H-passivated Si(100)-2×1 with each dimer atom bonded to one H, reaction Si-H* + RuCpEt(CO)2 → Si-RuEt(CO)2* + CpH (RuCpEt(CO)2 = dicarbonyl(cyclopentadienyl)(ethyl)ruthenium), 1.18 nm² surface unit cell by optB88-vdW//r2SCAN+rVV10 (remark: r2SCAN+rVV10 missed its lab check on barriers) → energy barrier with respect to the adsorbed state 1.81 eV, ΔE‡ relative to the separated reactants 1.13 eV
Mo (molybdenum) (Im-3m), oxygen atoms inserted at random interstitial positions, c = 6.0/100 per lattice site by LDA on PBEsol geometries (remark: not fully relaxed) → g(EF), electronic density of states per atom at the Fermi level 0.65 states/(eV atom)
OH-terminated amorphous SiO2 (4.1 OH nm⁻²), etch step (*O)SiF3 + H2S(g) → *OH + SiF3(SH)(g) (H2S breaking the last Si-O back bond; once the site has reacted with 2 HF), initial d(Si-F) = 1.56, 1.57, 1.57 Å and d(Si-O) = 1.60 Å at the reacting Si, 1.60 Å bond broken, cell area 1.45 nm² by HSE06-D3(BJ)//r2SCAN+rVV10 with a CCSD(T) cluster correction (remark: not checked against measurements; one patch of a glass that a learned potential made; one site of one small amorphous model; the surface is metastable, as it has a lower form) → reactant adsorption energy (negative if bound) -0.42 eV, E(separated products) − E(separated reactants) 1.03 eV, reaction energy before product desorption (relative to isolated reactants) 0.51 eV
gaseous TaI3⁻, quartet, anion of: tantalum triiodide by ωB97M-V//ωB97X-D3(BJ) (remark: the doublet is spin-contaminated, so the true gap may differ much) → ΔEel(quartet → doublet) 0.45 eV
4H-silicon carbide (P63mc), (v(C)–v(C)) defect complex, 4H polytype, charge +1, spin 1/2, on the hexagonal site of C and the quasi-cubic site of C, about Cs symmetry, nucleus: C with 4 Si at 1.87 to 2.03 Å, 3.43 Å from the atom with the most spin, mean of 2 alike by DD-PBE0 on HSE06 geometries → isotropic ¹³C hyperfine coupling constant 32.6 MHz, axial component b of the carbon-13 hyperfine tensor (A∥ = a + 2b) 4.50 MHz, net unpaired spin inside the atomic Voronoi polyhedron 0.046 electrons
clean (110) facet of W, (cyclopentadienyl)tris(dimethylamido)hafnium adsorbed on a full inhibitor layer of CF3COOH (bound by CF3COOH → C2OF3* + O* + ½ H2; 3.4 per nm²), less one molecule per cell,, A = 1.48 nm², P = 10 Pa by transition-state theory on optB88-vdW//r2SCAN+rVV10 (remark: not checked against measurements; with estimated vibrations) → log10 of the equilibrium site occupancy (fraction of sites) by the intact molecule at 250 °C, neglecting reactions -4.2
gas-phase electron-impact dissociative ionization e + WF3Cl3 → WF3Cl2⁺ + Cl + 2e by PBE0-D3(BJ)//ωB97X-D3(BJ) (remark: not checked against measurements) → thermodynamic threshold (T = 0 K) 11.39 eV
HfCp(NMe2)3 adsorbed on hydroxylated monoclinic ZrO2(-111), with 4.5 bridging OH per nm², coverage 0.75 per nm², reacted: HfC11H24N3 (with H from the surface, on O) by RPBE-D3//r2SCAN+rVV10 (remark: not checked against measurements; other products may be lower) → reactive adsorption energy relative to the gas-phase molecule (negative = exothermic) -1.92 eV
OH-terminated amorphous HfO2 (6.7 OH nm⁻²), C atom (bonded to H, 2 C and Hf; one of 5 alike) of intact adsorbed HfCp(NMe2)3, at a coverage of 0.84/nm² by PBEsol ΔSCF on r2SCAN+rVV10 geometries (remark: not checked against measurements; one small patch, and a learned potential made the glass; at best metastable, as a reacted form is lower; a bond of the surface opens) → C 1s BE shift from gas-phase CpHf(NMe2)3 (reference atom: C bonded to H, 2 C and Hf) -0.74 eV
GaAs (gallium arsenide) (F-43m), Zn_i at the 30° As-core Shockley partial, Burgers vector 1/6⟨112⟩, line along ⟨110⟩, glide plane (111), core structure: glide set, with its core atoms paired along the line, one defect per 16.0 Å of line by DFT (r2SCAN) (remark: not checked against measurements) → charge transition level ε(+2/0) in the bulk, relative to the VBM 0.55 eV
freestanding (01-12)-oriented α-Ga2O3 (corundum structure, R-3c) film 7 cation layers thick, indices based on a 5.0 × 5.0 × 13.4 Å unit cell, bare surfaces by r2SCAN+rVV10 (remark: not checked against measurements) → layer-resolved ECoN, cation layer 1 from the higher-E_vac surface 3.7, layer-resolved ECoN, cation layer 2 from the higher-E_vac surface 5.6, layer-resolved ECoN, cation layer 3 from the higher-E_vac surface 5.7, layer-resolved ECoN, cation layer 4 from the higher-E_vac surface 5.7, layer-resolved ECoN, cation layer 5 from the higher-E_vac surface 5.7, layer-resolved ECoN, cation layer 6 from the higher-E_vac surface 5.7
gas-phase dissociative electron attachment e⁻ + MgH(NEtMe) → MgH⁻ + NEtMe by CCSD(T)//ωB97X-D3(BJ) (remark: not checked against measurements) → thermodynamic threshold (T = 0 K) 2.22 eV
isolated He⁰–Cu⁰ atom pair, lowest-energy electronic solution found by scalar-relativistic r2SCAN → HOMO energy at 0.6 Å -3.62 eV, HOMO energy at 0.7 Å -3.71 eV, HOMO energy at 0.8 Å -3.80 eV, HOMO energy at 0.9 Å -3.88 eV, HOMO energy at 1 Å -3.95 eV, HOMO energy at 1.1 Å -4.04 eV
Ga on Mo's site in free-standing monolayer 2H-MoS2 by rev-vdW-DF2 → stable charge state at midgap Fermi level 0.00 e
OCH2CF3⁺ (rearranged) + H + 2e⁻ channel in the electron ionization of gas-phase CF3CH2OH, parent molecule: 2,2,2-trifluoroethanol by ωB97M-V//ωB97X-D3(BJ) → thermodynamic threshold (T = 0 K) 12.25 eV
amorphous In-Ga-Zn oxide (In:Ga:Zn = 1:3:6), O atom (bonded to 1 Ga and 3 Zn at 1.86 to 2.27 Å), defect-free, quenched sample 2 by r2SCAN with semicore states (remark: such values missed their lab check; a learned potential made the glass) → electric quadrupole coupling constant C_Q of the O-17 nucleus 2.44 MHz
first saddle point along the reaction coordinate for Si–Ge cleavage by HF2⁻ in water (SiGe modeled as a SiH2(OH)-Ge(GeH3)3 cluster), 3 further explicit waters, etchant at 1 mol/L, associative path; at this point: Si-F forms and 2 H transfers by ωB97M-V/SMD//B3LYP-D4 → Si-Ge Wiberg bond order (bond to the leaving group) 0.93, IAO atomic charge at the Si centre 0.92 e, IAO charge q(Ge) of the leaving atom -0.17 e, WBI of the forming Si–F bond 0.14
Cu bulk (Fm-3m), etch reaction Cu(s) + 2 HCOOH(g) → Cu(HCOO)2(g) + H2(g) by rev-vdW-DF2//r2SCAN+rVV10 (remark: only r2SCAN+rVV10 has a lab check's verdict) → total reaction energy per atom removed 1.78 eV
second intermediate in the aqueous cleavage of the B-N bond of B(OH)2-NHBH2 (a cluster model of boron nitride) by H3PO4, 3 further explicit waters, etchant at 1 mol/L, associative path; at this point: adduct by B3LYP-D4/C-PCM → r(B–N_leaving) 1.502 Å
H at an interstitial site near the interface between HfO2/SiO2 and strained Si0.75Ge0.25(001) (in-plane lattice parameter of Si), 0.7 Å into the amorphous SiO2 from interface 4, the lower (001) face of Si0.75Ge0.25 against SiO2, bonded to 1 O at charge +1, bonded to 1 Si at charge -1 by hybrid DFT (HSE06) (remark: one site in one model; the defect moves or rebonds away from this site) → total spin magnetization in charge state 0 1 Bohr magnetons, length of the shortest bond formed by the H atom, with H, in the 0 charge state 0.748 Å, q_IAO(H), charge state 0 0.03 e, maximum Hirshfeld spin moment on a single atom (Si), charge state 0 0.53 Bohr magnetons
amorphous mixed oxide of indium, gallium and zinc in the atomic proportions 2:1:1, Ga atom (bonded to 5 O at 1.91 to 2.07 Å), no defects, quench #1 by LAK on r2SCAN geometries (remark: such values missed their lab check; a learned potential made the glass) → ⁷¹Ga C_Q 13.4 MHz
GaN(0001) with 3/4 ML OH and 1/4 ML H2O on the top-layer Ga atoms, reaction OH* + aniline → NHPh* + H2O, A = 1.05 nm², P = 10 Pa by transition-state theory on HSE06-D3(BJ)//r2SCAN+rVV10 (remark: r2SCAN+rVV10 missed its lab check on sticking probabilities; other bonds change too; the polar slab has an unscreened field; the slab has a lower form) → log10(net TOF / s⁻¹) at 150 °C, without competing reactions -7.1, log10(net TOF / s⁻¹) at 250 °C, without competing reactions -6.3, log10(net TOF / s⁻¹) at 350 °C, without competing reactions -5.8, log10(net TOF / s⁻¹) at 450 °C, without competing reactions -5.5
clean (0001) facet of Co, tetrakis(dimethylamido)hafnium adsorbed on a full inhibitor layer of acetic acid (bound by AcOH → C2H3O2* + ½ H2; 6.8 per nm²), 1.47 nm² surface unit cell by rev-vdW-DF2//r2SCAN+rVV10 (remark: not checked against measurements) → E_ads of the molecule (negative = bound) -0.56 eV
polar orthorhombic (Pca21) Hf0.5Zr0.5O2 with Zn on 3.12% of the cation sites and compensating vacancies on 1.56% of the O sites, stress-free, one quasi-random Zr16Hf15ZnO63 cell, uniform polarization reversal through the tetragonal structure by HSE06 on r2SCAN+rVV10 geometries (remark: not checked against measurements) → transition-state energy for polarization switching, relative to the initial polar state 44.0 meV per formula unit
wurtzite Zn0.67Mg0.33O with 4.17% Sr on the cation sublattice, cell and ions relaxed to zero stress, single Zn30Mg16Sr2O48 SQS cell by DFT-LDA (remark: not checked against measurements) → clamped static relative permittivity perpendicular to the c axis 7.64, static dielectric constant along c at fixed strain 8.73
gas-phase dissociation Si(allyl)Cl3 → SiCl3 + allyl by ωB97M-V//ωB97X-D3(BJ) (remark: not checked against measurements) → energy required to break the bond at T = 0 K 3.36 eV
interstitial F at the RuAl(110)/Ta-terminated WC-type TaN(0001) interface, solute coverage 1 atom per 1.51 nm², 6:10 coincidence cell, 24.7° rotation, TaN strained 1.6% and -0.5% by DFT (r2SCAN) (remark: not checked against measurements; an idealized interface, with no sites tried inside the TaN; its electronic state is unsure; the host has moments that may be an artifact; the conductor would break within itself first) → EFS^seg, bulk RuAl interstitial site to RuAl fracture surface (negative if bound) -4.51 eV
transition state of the gas-phase ligand exchange Ru(CH3)Cp(CO)2 + AlH3 → RuH(CH3)(CO)2 + AlH2Cp, singlet channel, step 1 out of 2 by ωB97X-D3(BJ) → Al-C bond distance (bond that forms during the reaction) 2.31 Å, aluminum-carbon bond order from Mayer analysis for the bond that the reaction forms 0.41
wurtzite AlN with 66.7% Ga on the cation sublattice, zero pressure, single Ga32Al16N48 SQS realization, uniform (no nucleation or domain walls) switching through the layered hexagonal structure by DFT (PBEsol) (remark: not checked against measurements) → transition-state energy for polarization switching, relative to the initial polar state 405.8 meV per formula unit, energy difference between the reversed and initial states at fixed dopant positions 0.0 meV per formula unit
free-standing 1T-PtS2 monolayer with an Pt interstitial inside the layer by hybrid DFT (HSE06) (remark: the same atoms are lower as another defect; not checked against measurements) → binding energy of the free neutral atom to the sheet (positive if bound) 2.05 eV
gas-phase dissociation RhMeCl2⁻ → RhCl2 + CH3⁻ by ωB97M-V//ωB97X-D3(BJ) (remark: not checked against measurements) → reaction energy for dissociation at 0 K 5.21 eV
SiO2 on 4H-SiC(0001) and (000-1) (model 3), added F atom (bonded to 1 Si at 1.60 Å; 0.9 Å into the amorphous SiO2 from the interface at the Si face (0001) of 4H-SiC) at a Si dangling bond (backed by three C) with added F (charge 0; 0.1 Å into the amorphous SiO2 from the interface at the Si face (0001) of 4H-SiC) in a stack by HSE06 ΔSCF (remark: atoms' shifts narrowly missed their lab check; one small model of the interface) → F 1s core-level binding energy referenced to the VBM of 4H-SiC and calibrated against one experimental peak 684.14 eV